First-principles data

[ωB97M-V/SMD//B3LYP-D4 with no outer waters] [PbF(OH)(H2O)2] species in an aqueous medium, disphenoidal, singlet: Pb IAO atomic charge = 1.25 e, Knizia IAO charge on the ligated F atom = -0.76 e, IAO group charge averaged over the water ligands = 0.09 e, intrinsic atomic orbital (IAO) charge of the hydroxo ligand = -0.67 e, intrinsic atomic orbital (IAO) charge of the most positive hydrogen = 0.420 e
[HSE06 on r2SCAN geometries] amorphous InGaZnO4, In atom (neighbours O at 2.10, 2.11, 2.12, 2.15 and 2.21 Å; nearest metal Ga at 3.00 Å; 2.42 Å from the defect) at an O vacancy (charge +1; the missing O was bonded to 2 In and 2 Zn; nearest metals In at 2.1 Å, Zn at 2.4 Å, In at 2.4 Å, Zn at 2.8 Å and Zn at 3.8 Å) (remark: not checked against measurements; a learned potential made the glass; it may ionize in a larger cell; this method's Ga and In couplings were 30 to 70% too small in two measured radicals; the isotropic part lacks core polarization; this form is never the stable one in HSE06): ¹¹⁵In hyperfine tensor average (Axx + Ayy + Azz)/3 = 197 MHz, smallest-magnitude principal value of the ¹¹⁵In hyperfine tensor = 192 MHz, intermediate-magnitude principal value of the ¹¹⁵In hyperfine tensor = 193 MHz, A_max(¹¹⁵In) (hyperfine principal value of largest magnitude) = 206 MHz
[r2SCAN+rVV10] zinc- and fluorine-doped TiO2 of the α-PbO2 type (1 Zn in place of titanium and 2 F in place of oxygen in 8 formula units), energetically preferred among sampled configurations, mechanically free, P1 structure (remark: not checked against measurements; the α-PbO2-type cell's phonons weren't tested): mean bond distance around Ti = 1.933 angstrom, effective coordination number of Ti = 5.5, mean bond distance around Zn = 2.040 angstrom, effective coordination number of Zn = 5.4
[r²SCAN] Si substituting for Ir at the Σ3 (112)[1-10] symmetric tilt grain boundary in CsCl-type IrAl, substituting on the most open Ir site, one solute atom per 0.88 nm² (remark: not checked against measurements): E_seg relative to a substitutional site in bulk IrAl (negative if bound) = -0.02 eV
[RPBE ΔSCF on r2SCAN+rVV10 geometries] bare (110) face of RuAl, Si atom (bonded to 2 C and 2 Cl) of intact adsorbed SiMe2Cl2, θ = 1.00 nm⁻² (remark: its lab check passed, but had no case like this; at best metastable, as a reacted form is lower): BE(Si 2p3/2) relative to the Fermi edge with single-line experimental calibration = 102.22 eV
[HSE06 (partly with r2SCAN force constants) + T-matrix and Boltzmann transport] β-Ga2O3 (space group C2/m), Au on Ga's site, octahedral Ga site, charge +2, no free-carrier scattering, 1e20 defects/cm³, averaged over directions (remark: the same calculation in r2SCAN missed its lab check on dopants that give free carriers; the defect's scattering is probably a little low): phonon thermal conductivity at 300 K with defect-induced force-constant changes but no mass difference = 14.8 W/m-K
[r²SCAN] a-In–Ga–Zn–O with cation ratio In:Ga:Zn = 2:1:2, O atom (neighbours Zn at 1.91 Å (which has 4 O), Zn at 1.99 Å (3 O), In at 2.10 Å (6 O), Zn at 2.13 Å (5 O); 2.97 Å from the defect) at interstitial H (charge -1; as H on metal; nearest metals Zn at 1.6 Å, Zn at 1.7 Å, Ga at 2.8 Å, Zn at 3.3 Å and Ga at 3.3 Å) (remark: not checked against measurements; a learned potential made the glass; usually not the lowest form at this charge; without the cell's charged background, about 0.2 eV higher per unit of positive charge; with the core hole its sign may differ): initial-state chemical shift of the O 1s binding energy from its mean in the defect-free film = 0.08 eV, initial-state O 1s core-level binding energy shift relative to the same atom in the defect-free structure = 0.21 eV
[HSE06] 4H-CSi, Zn substituting for Si, global-minimum configuration found for each charge state (remark: the spin is unsure; not checked against measurements): minimum principal component of the elastic dipole tensor for q = 0 (positive = expansive) = 4.6 eV, intermediate eigenvalue of the elastic dipole tensor in charge state 0 (positive for lattice expansion) = 4.6 eV, P1 in the 0 charge state (elastic dipole principal values ordered P1 ≥ P2 ≥ P3, positive for dilatation of the crystal) = 13.0 eV
[binary-encounter-Bethe (BEB) theory on Hartree-Fock orbitals with an ωB97M-V threshold] gaseous FeF(CO)3, name: tricarbonylfluoroiron (remark: not checked against measurements; Hartree-Fock's electronic state may differ from DFT's; a ground state's spin is unsure): total electron ionization (EI) cross-section maximum = 11.0 Å², electron energy at the peak of the ionisation cross section = 108 eV
[B2GP-PLYP-D3(BJ)//ωB97X-D3(BJ)] gas-phase dissociation Te(iPr)2 → Te(iPr) + iPr (remark: not checked against measurements; a structure keeps a stray imaginary mode): BDE(0 K) = 2.03 eV
[HSE06] HfO2 (hafnium oxide) (space group #29), Au substituting for Hf: q_max (stable charge states) = 1 e, lower limit of the stable charge states = -3 e
[r2SCAN on r2SCAN+rVV10 geometries] Si22C22O33H66 model of organosilicate glass (SiCOH) with a methyl-to-silicon ratio of 1, one triplet O2 molecule, lowest-energy solute site in one amorphous cell, centred 2.71 Å from the nearest atom of the solute-free host, minimum solute–host separation r(O–H) = 2.53 Å (remark: not checked against measurements; the glass is a bond-switching model; the search can miss sites where the gas takes an electron or reacts): energy of solution from the gas phase (negative if energetically favourable) = -0.06 eV